First-principles data

crystal	space group	observed	theory	bulk elastic modulus [GPa]
Ba1 O3 Ti1	P21/m, #11	Ba1 O3 Ti1 (P4mm): bulk modulus 162 GPa	PBEsol	65